DFT-r2SCAN gives P on Si's site with added H near the interface of SiO2 on the polar faces of 4H-SiC (3.2 Å into the 4H-SiC from interface 1, the Si face, (0001), of 4H-SiC against SiO2) (remark: one site in one model; a metastable level in HSE06; the same calculation in HSE06 missed its lab check) a position of the +1/0 charge transition level relative to the valence-band maximum of 4H-SiC of 1.10 eV.